First-principles data

crystal & symmetry & system & functional & remark & calculated band gap [eV] & measured \\
\hline
chalcopyrite CuGaSe$_2$ & #122 & +0.8% uniaxial deformation along [100] & hybrid DFT (HSE06) & - & 1.35 & unstrained CuGaSe2 (chalcopyrite, I-42d): band gap = 1.63 eV (298 K, one of two listed values) \\
Cu$_2$S$_3$ & #43 & lattice parameters set to Ag$_2$S$_3$ values & hybrid DFT (HSE06) & doubtful: it relaxed to a cell whose proportions differ from the given one's by over 8% & 2.10 & - \\